Computed values

| Formula | Symmetry | Case | Theory | Result |
|---|---|---|---|---|
| tetragonal Mg₂SnSiP₄ | I4̄, #82 | temperature: 900, carriers: electrons, doping: 19 | r²SCAN | AMSET input high-frequency relative permittivity 8.0; low-frequency dielectric constant used as input to AMSET 10.5; effective polar-mode energy Epo 47 meV; longitudinal modulus used as AMSET input 116 GPa |
| AgGaTe2 | I-42d | temperature: 300, bands: hse06, carriers: electrons, doping: 19 | perturbation theory (r2SCAN) | AMSET input high-frequency relative permittivity 9.9 |
| FeAsTe | P21/c | - | perturbation theory (r2SCAN) | AMSET input high-frequency relative permittivity 21.1 |
| rhombohedral LuZnGaO₄ | R3m, #160 | - | perturbation theory (r2SCAN) | AMSET input high-frequency relative permittivity 3.9 |